ordered Hf0.25Ti0.75S2 (I-42m) was studied in PET-OMat-S (machine-learned potential), where its frequency of the lowest Γ-point optical mode (negative values denote imaginary frequencies) equals -97.26 cm^-1.